Computed values

| compound | symmetry | theory | room-temperature resistivity [micro-ohm cm] |
|---|---|---|---|
| Sc<sub>3</sub>HfN<sub>4</sub> | Cmmm | r2SCAN | 10.2 |
| TiZnAl | P-6m2 | PBEsol | 28.5 |